Simulation summary

Ca3In2Mg3 (space group P-62m, No. 189), neutral Mg(In), periodic cell with 24 atoms; r2SCAN; mean outward shift of the defect site's first shell of neighbours: 0.040 Å; largest shift of a host atom: 0.143 Å